DFT results

compound; symmetry; case; method; remark; result
Bi6 Mn1 Te10; No. 166; -; r2SCAN+rVV10; may be too low, without LO-TO splitting; maximum phonon frequency 156 cm^-1
Ge1 I2; No. 186; -; r2SCAN and r2SCAN+rVV10; -; static dielectric constant ε_0 39.7
Co4 O8 Sr1; No. 12; -; r2SCAN+U; -; "maximum phonon frequency 681 cm^-1; zone-center wavenumber ν_LO of the highest longitudinal mode 677 cm^-1; average phonon frequency 429 cm^-1; Debye temperature from the first moment of the phonon density of states 823 K; maximum phonon gap 0 cm^-1; zero-point energy 79.8 meV atom⁻¹"
Ba2Fe2OS2F2; I4/mmm; -; r2SCAN and HSE06; -; "ε_∞ 4.38; vibrational part of the static dielectric constant 10.8; RI 2.09; Δn 0.207; sub-gap reflectivity R 0.125; α_e 20.5 Å³ per formula unit"
perovskite SrTaO2N; -; -; r²SCAN; -; average ion-clamped dielectric constant 7.28
F3 Nb1 O1; No. 63; n-type conduction; HSE06 + spin-orbit coupling; -; "peak thermoelectric power factor per relaxation time at 300 K 14 ×10¹⁰ W/(m K² s); peak thermoelectric power factor per relaxation time at 600 K 29 ×10¹⁰ W/(m K² s); peak thermoelectric power factor per relaxation time at 900 K 42 ×10¹⁰ W/(m K² s)"
full-Heusler Co2FeAl; -; at 600 kelvin; r²SCAN; "metallic, and in good metals electrons carry most of the heat; by PBEsol, their part is 140 W/(m K) at 300 K; the lattice part leaves out scattering by electrons, so may be too high"; "lattice component of thermal conductivity (κ_l) 23 W m⁻¹ K⁻¹; lattice thermal conductivity κ_pure of isotopically pure material 23 W m⁻¹ K⁻¹; lattice thermal conductivity including grain-boundary scattering (100 nm grains) 17 W m⁻¹ K⁻¹; lattice thermal diffusivity (D_lat) 6.5 mm²/s; constant-volume heat capacity 3.54 MJ/(m³ K); specific-heat-weighted anharmonic phonon linewidth in percent of frequency 0.81"
Ga4 Mn1 S8 Zn1; No. 81; -; r²SCAN; -; "298 K rms displacement ⟨u_c²⟩^(1/2) of zinc atoms 0.113 Å; 298 K rms displacement ⟨u_⊥c²⟩^(1/2) of zinc atoms 0.103 Å; 298 K rms displacement ⟨u_c²⟩^(1/2) of manganese atoms 0.118 Å; 298 K rms displacement ⟨u_⊥c²⟩^(1/2) of manganese atoms 0.104 Å; 298 K rms displacement ⟨u_c²⟩^(1/2) of gallium atoms 0.094 Å; 298 K rms displacement ⟨u_⊥c²⟩^(1/2) of gallium atoms 0.098 Å"
C12H16Br2N2Na2O7S2; No. 5; n-type conduction; HSE06 + spin-orbit coupling; The electrons are so heavy that they may hop rather than move in bands, which the calculation assumes; "Seebeck coefficient at 300 K and a carrier concentration of 1e+18 cm⁻³ -765 uV/K; Seebeck coefficient at 300 K and a carrier concentration of 1e+19 cm⁻³ -566 uV/K; Seebeck coefficient at 300 K and a carrier concentration of 1e+20 cm⁻³ -368 uV/K; Seebeck coefficient at 300 K and a carrier concentration of 1e+21 cm⁻³ -163 uV/K"
RuSe2; Pa-3; -; r²SCAN; -; "lattice vibrational free energy at 50 K 38 meV atom⁻¹; lattice vibrational free energy at 100 K 36 meV atom⁻¹; lattice vibrational free energy at 200 K 23 meV atom⁻¹; lattice vibrational free energy at 298 K 0.0 meV atom⁻¹; lattice vibrational free energy at 600 K -114 meV atom⁻¹; lattice vibrational free energy at 1000 K -325 meV atom⁻¹"
Al2 La4 O9; No. 14; -; r²SCAN; -; "mean La on-site force constant 194 N/m; mean Al on-site force constant 460 N/m; mean O on-site force constant 187 N/m"
α-SmB3O6; -; at 300 kelvin; r²SCAN; -; "lattice contribution to the thermal conductivity along a within one grain of size 100 nm 5.2 W m⁻¹ K⁻¹; lattice contribution to the thermal conductivity along b within one grain of size 100 nm 2.2 W m⁻¹ K⁻¹; lattice contribution to the thermal conductivity along c within one grain of size 100 nm 2.8 W m⁻¹ K⁻¹"
CaIrO3; Cmcm; -; r²SCAN; -; "RMS atomic displacement (O, a axis, 298 K) 0.070 Å; r.m.s. amplitude of vibration of oxygen parallel to the b axis at 298 K 0.072 Å; 298 K rms displacement ⟨u_c²⟩^(1/2) of oxygen atoms 0.072 Å"
alpha-RbN3; No. 140; p-type conduction; r2SCAN + spin-orbit coupling; -; "Seebeck coefficient at 900 K and a carrier concentration of 1e+18 cm⁻³ 814 uV/K; Seebeck coefficient at 900 K and a carrier concentration of 1e+19 cm⁻³ 616 uV/K; Seebeck coefficient at 900 K and a carrier concentration of 1e+20 cm⁻³ 418 uV/K; Seebeck coefficient at 900 K and a carrier concentration of 1e+21 cm⁻³ 225 uV/K"
Bi2 Ge1 Te4; No. 166; n-type conduction; HSE06 + spin-orbit coupling; -; "Seebeck coefficient at 600 K and a carrier concentration of 1e+18 cm⁻³ 20 uV/K; Seebeck coefficient at 600 K and a carrier concentration of 1e+19 cm⁻³ -115 uV/K; Seebeck coefficient at 600 K and a carrier concentration of 1e+20 cm⁻³ -100 uV/K"
As2 Ba5 O2; No. 46; -; HSE06 + spin-orbit coupling; -; intrinsic S at T = 900 K (DOS scattering model) -914 uV/K
Ag1 Cu2 P1 S4; No. 31; p-type conduction; r2SCAN + spin-orbit coupling; -; (S²σ/τ)_max at T = 300 K subject to abs(S) ≥ 100 μV/K 4.0 ×10¹⁰ W/(m K² s)
KLaPdO3; C2/m; electrons; r2SCAN + spin-orbit coupling; The undoped crystal's own electrons and holes change the coefficient by 10 μV/K or more up to 10¹⁸ per cm³ at 600 K and up to 10¹⁹ at 900 K, and the second set's often at heavier doping and lower temperature too. Those values hang on the gap, and on giving electrons and holes the same relaxation time. r2SCAN usually makes a gap too narrow. HSE06 gives these bands a gap of 2.19 eV; "Seebeck coefficient at 600 K and a carrier concentration of 1e+18 cm⁻³ -588 uV/K; Seebeck coefficient at 600 K and a carrier concentration of 1e+19 cm⁻³ -449 uV/K; Seebeck coefficient at 600 K and a carrier concentration of 1e+20 cm⁻³ -255 uV/K; Seebeck coefficient at 600 K and a carrier concentration of 1e+21 cm⁻³ -89 uV/K"
Cu1 O7 Sr1 V2; No. 62; -; HSE06; -; "ε_∞ 3.79; RI 1.95; Δn 0.126; sub-gap reflectivity R 0.103; α_e 16.8 Å³ per formula unit"
Ba5 F2 Hf1 N4; No. 38; -; r²SCAN; -; "NLO coefficient d_powder 31.3 pm/V; maximum SHG coefficient d for parallel pump and harmonic polarizations 52.8 pm/V; Miller δ 0.368 pm/V"
Al1 Nb1 O4; No. 13; -; r²SCAN; -; mean atomic volume 10.0 Å³/atom
Ag2 Mg1 Si1 Te4; No. 121; -; r2SCAN and r2SCAN+rVV10; -; "ε_∞ 7.99; vibrational part of the static dielectric constant 1.84; RI 2.83; Δn 0.156; sub-gap reflectivity R 0.228; α_e 41.2 Å³ per formula unit"
As2 Ba2 Mg1; No. 36; at 600 kelvin; r2SCAN+rVV10; -; "median free path ℓ of the phonons that carry heat 19 nm; median velocity of the phonons responsible for heat conduction 2.0 km/s; median τ of heat-carrying phonons 8.6 ps"
Sr3Al2HfO8; P-3m1; -; r²SCAN; has imaginary modes; "ε_∞ 3.43; RI 1.85; Δn 0.033; sub-gap reflectivity R 0.089; α_e 20.7 Å³ per formula unit; highest polar LO phonon frequency 993 cm^-1"
Ba2 S2 Sn1 Te2; No. 11; at 300 kelvin; r2SCAN+rVV10; -; "lattice contribution to the thermal conductivity along a within one grain of size 100 nm 0.54 W m⁻¹ K⁻¹; lattice contribution to the thermal conductivity along b within one grain of size 100 nm 0.68 W m⁻¹ K⁻¹; lattice contribution to the thermal conductivity along c within one grain of size 100 nm 0.63 W m⁻¹ K⁻¹"
B3 Cs1 O7 Si1; No. 33; -; r²SCAN; -; "refractive index for polarisation parallel to the a-axis 1.526; refractive index for light polarized along the b axis 1.552; n (E ∥ c) 1.577"
Cs2SiS3; C2/m; electrons; HSE06 + spin-orbit coupling; -; "Seebeck coefficient at 300 K and a carrier concentration of 1e+18 cm⁻³ -561 uV/K; Seebeck coefficient at 300 K and a carrier concentration of 1e+19 cm⁻³ -363 uV/K; Seebeck coefficient at 300 K and a carrier concentration of 1e+20 cm⁻³ -173 uV/K; Seebeck coefficient at 300 K and a carrier concentration of 1e+21 cm⁻³ -37 uV/K"
K3 O14 V5; No. 157; -; r²SCAN; signs depend on the cell's orientation; "piezoelectric tensor component e11 0.11 C m⁻²; piezoelectric tensor component e15 0.60 C m⁻²; piezoelectric tensor component e31 0.17 C m⁻²; piezoelectric tensor component e33 0.44 C m⁻²"
BaSr2CaS4; P2/m; -; r2SCAN and r2SCAN+rVV10; -; static dielectric constant ε_0 12.2
SrNb2O6; C2/m; at 300 K; r²SCAN; -; "median free path ℓ of the phonons that carry heat 27 nm; median velocity of the phonons responsible for heat conduction 2.9 km/s; median τ of heat-carrying phonons 8.3 ps"
C7H5KOS; No. 15; p-type conduction; r2SCAN + spin-orbit coupling; The holes are so heavy that they may hop rather than move in bands, which the calculation assumes; "Seebeck coefficient at 300 K and a carrier concentration of 1e+18 cm⁻³ 763 uV/K; Seebeck coefficient at 300 K and a carrier concentration of 1e+19 cm⁻³ 564 uV/K; Seebeck coefficient at 300 K and a carrier concentration of 1e+20 cm⁻³ 365 uV/K; Seebeck coefficient at 300 K and a carrier concentration of 1e+21 cm⁻³ 160 uV/K"
Ba1 C2 Mn1 O6; No. 148; -; r2SCAN+U; -; mean atomic volume 13.0 Å³/atom